crystal, symmetry, system, functional, remark, result
ordered Ga₀.₂Al₀.₈P₀.₈As₀.₂, "R3m, #160", at 8 GPa, r²SCAN+D4, without LO-TO splitting, maximum zone-center phonon frequency (no LO-TO splitting) 521 cm^-1
ZnSnPAs, "I2₁2₁2₁, #24", -1.5% uniaxial strain along [001], mBJ, -, calculated smallest valence-to-conduction band gap at the same k-point 1.228 eV
Ti₃CN₂, "I4/mmm, #139", on the lattice of Hf3CN2, DFT (PBEsol), -, product of resistivity and electron mean free path along the c direction 18.31 10⁻¹⁶ Ω m²
ordered AlP₀.₂₅As₀.₇₅, "Pmm2, #25", "+3% biaxial strain in the (001) plane, other dimensions held", DFT (LDA), doubtful, conduction-band effective mass 0.29 mₑ
Hf₂Ti₃B₂C₃, "Cm, #8", -, DFT (PBE), -, mean atomic volume 12 Å³ per atom
LaGa₆ intermetallic, "Pm-3m, #221", -, DFT (LDA), "doubtful: differences from other cells or methods may come from unequal k-meshes, smearings or other settings", density of electronic states g(E) within roughly 0.2 eV on either side of the Fermi level 0.503 states/eV per atom
ordered Sr₀.₅Ca₀.₅ZrO₃, "P4/mmm, #123", -, DFT (PBE), -, lattice constant a 4.157 angstrom; c 8.312 angstrom; crystallographic density Dx 4.696 g/cm³; mean nearest-neighbour (NN) spacing 2.244 angstrom
NbOCl3, P42/mnm, -2.4% biaxial strain in the (001) plane, PBE0, -, calculated smallest valence-to-conduction band gap at the same k-point 4.480 eV
Si₂CGe, "P3m1, #156", -1% biaxial strain in the (0001) plane, DFT (PBEsol), -, mean atomic volume 15 Å³ per atom
Zr₂TiSiO₈, "Cmmm, #65", -1% uniaxial strain along [100], DFT (r2SCAN), -, hole effective mass (harmonic mean over directions) 1.946 mₑ; strain energy 1.308 meV atom⁻¹; longitudinal stress in uniaxial tension (+) or compression (−) -3.850 GPa
HfWVC₃ (hafnium tungsten vanadium carbide), "P3m1, #156", -, PET-OMat-S (machine-learned potential), -, bulk elastic modulus 286 GPa
ordered Sc₀.₅Al₀.₅N, "P4/mmm, #123", -, DFT (LDA), -, mean atomic volume 10 Å³ per atom